r²SCAN predicts that CuRhSnZr [#216] has a λ_dip (reflectance) of 410 nm and a dip reflectance of 42 %.